First-principles data

glassy InGaZnO$_{4}$, O atom (neighbours Ga at 1.89 Å (which has 6 O), In at 2.11 Å (5 O), In at 2.26 Å (4 O); 2.88 Å from the defect) at an O vacancy (charge 0; the missing O was bonded to 2 In and 1 Ga; nearest metals Ga at 1.7 Å, In at 1.9 Å, In at 2.7 Å, In at 3.5 Å and In at 3.6 Å), convolved with a 1 eV broadening function, energies calibrated on the observed peak of ZnO by LAK with a full core hole on r2SCAN geometries (remark: not checked against measurements; a learned potential made the glass) => X-ray absorption cross-section σ at O K-edge peak 1 of 4 0.41 Mb, oxygen K-edge photoabsorption cross section at peak 2 of 4 1.09 Mb, O K-edge absorption cross section at the 3rd of 4 peaks 0.74 Mb, cross section at the 4th of 4 maxima in the O K-edge XANES 0.69 Mb
F-43m SiGe host with indium incorporated at 1.56% of the silicon lattice positions (3.7×10²⁰ cm⁻³), chemically ordered alloy, periodic neutral impurities, r2SCAN lattice of the undoped host, spin-orbit coupling neglected by TASK on r2SCAN geometries (remark: not checked against measurements) => depth of the Fermi level below the VBM (pristine host, same hole density, compensating jellium) 0.213 eV